According to HSE06 with spin-orbit coupling, orthorhombic Sr3Hf2O7 (No. 36) has a Rashba spin-orbit coupling parameter at the bottom of the conduction band in HSE06 of 0.36 eV Å, a HSE06 single-axis weight of the spin polarisation at the bottom of the conduction band of 100 %, an overall uniaxial spin fraction at the conduction band minimum in HSE06 of 99 %, a HSE06 VBM valley splitting of 0.000 meV and a difference between the minimum direct gap and the fundamental gap (HSE06+SOC) of 0.00 eV.